crystal; space group; theory; remark; result
Hf2N2IBr; Pmm2; HSE06+D3; -; "theoretical direct gap Eg^dir 2.80 eV; volumetric mass density 7.56 g/cm³; energy relative to competing phases 24 meV per atom"
Li3Br3(ClO2)2; C2; HSE06; -; theoretical direct gap Eg^dir 3.15 eV
PrInO3; Pnma; HSE06; 4f levels left out; theoretical direct gap Eg^dir 4.21 eV
SrCuSbOSe2; P21/m, No. 11; HSE06; -; theoretical direct gap Eg^dir 2.06 eV